According to r²SCAN, CdGa4P4Se in R3m (uniaxial strain ∥ [0001]: -1%) has a mean transverse normal strain of 0.215 %.
According to r²SCAN, Mg2ZrN2 in P-3m1 (-2% uniaxial strain along [0001]) has a mean transverse normal strain of 0.166 %.
According to r²SCAN, ε-Ti2N in P42/mnm (+1.5% uniaxial strain along [110]) has a mean transverse normal strain of -0.273 %.
According to r²SCAN, YSc5AlN7 in R3m (uniaxial strain ∥ [1-100]: -3%) has a mean transverse normal strain of 0.683 %.